{"compound": "Hf4ZrS10", "space_group": "P-3m1", "method": "rev-vdW-DF2", "ΔEf [eV/atom]": -1.73}
{"compound": "Cu2CrI6", "space_group": "R3", "method": "optPBE-vdW", "volume per atom [Å³ per atom]": 33.9}
{"compound": "CuH", "space_group": "P63mc", "system": "-1.2% biaxial strain in the (0001) plane", "method": "LDA", "reciprocal of the direction-averaged inverse hole effective mass [m₀]": 0.443, "total energy per atom referenced to zero strain [meV atom⁻¹]": 1.121, "mean in-plane normal stress in the tension-positive convention [GPa]": -1.902}
{"compound": "FeRhZr2", "space_group": "P4/mmm", "method": "MACE-MPA-0 (machine-learned potential)", "K0 [GPa]": 141}